PdAg$_{3}$ (P6$_{3}$/mmc), neutral Pd-on-Ag antisite, supercell size: 24 atoms / r2SCAN+SOC (remark: doubtful) / DOS within ~0.4 eV of E$_{F}$ 0.299 states/eV per atom
Mg$_{2}$AgAuO$_{4}$ (Cmmm) / r2SCAN / density 7.335 g/cm3 / mean nearest-neighbour distance 2.039 Å / unit-cell edge length a 5.613 Å / lattice parameter b 11.23 Å / cell length c 2.997 Å / Ag–neighbour distance averaged over the 2 closest atoms 2.018 Å